Computed values

Within HSE06, Ge11Si4Sn (space group P1) is found to have a density of states N(E) averaged over approximately EF ± 0.4 eV of 0.019 states/eV per atom. The (010) surface of Mg2CdSe3 (magnesium cadmium selenide) (space group Cc) (6.3 Å film) was studied in LDA, where its valence band maximum below the vacuum level equals 6.10 eV. Within LDA, a sheet of HfTaS2Se2 (space group Cm) (1 layer) is found to have a density of states N(E) averaged over approximately EF ± 0.2 eV of 0.382 states/eV per atom. Within HSE03, the (11-20) surface of As2Ga3InN2 (space group P3m1) (7.2 Å film) is found to have an electron affinity (EA) of 4.11 eV. Within EAM (force field), intermetallic Ti2TaW2Mo4 (space group C2/m) (remark: without LO-TO splitting) is found to have a highest-frequency Γ mode without LO–TO splitting of 274 cm^-1. Within LDA, a neutral In vacancy (site 2 of 3) in CsIn5S8 (space group C2/m) (28-atom cell, from the pure elements) (remark: doubtful: it includes the strain energy of another functional's geometry) is found to have an E_f of 3.65 eV. Within PBEsol, a neutral missing calcium atom (next to 4 Au and 3 Ga) in intermetallic Ca4AuGa3 (space group Pmm2) (32-atom cell, from the pure elements) is found to have an E_f of 2.19 eV. As measured, bulk LiYF4 (scheelite, I41/a) has a band gap of 10.0 eV. The (001) surface of LiYF4 (space group I41/a) (8.0 Å film) was studied in r²SCAN+SOC, where its calculated smallest direct gap equals 7.885 eV.